Calculated properties

Si-I, Cd on a lattice site, charge -1, spin 1/2, about Cs symmetry, nucleus: Si with 3 Si at 2.32 to 2.35 Å and 1 Cd at 2.49 Å, 4.07 Å from the atom with the most spin, mean of 2 alike; PBEsol on HSE06 geometries (remark: sensitive to the k-mesh; the isotropic part lacks core polarization); isotropic ²⁹Si hyperfine coupling a: -9.17 MHz; axial ²⁹Si hyperfine coupling b (A∥ = a + 2b): -5.04 MHz
4H-SiC, Si-site vacancy paired with a P substitutional on Si, 4H polytype, charge -1, spin 1, on the hexagonal site of Si and the quasi-cubic site of Si, about Cs symmetry, nucleus: Si with 4 C at 1.83 to 1.90 Å, 1.83 Å from the atom with the most spin, mean of 2 alike; r2SCAN on HSE06 geometries (remark: the isotropic part lacks core polarization); isotropic ²⁹Si hyperfine coupling a: 14.2 MHz; axial ²⁹Si hyperfine coupling b (A∥ = a + 2b): 0.25 MHz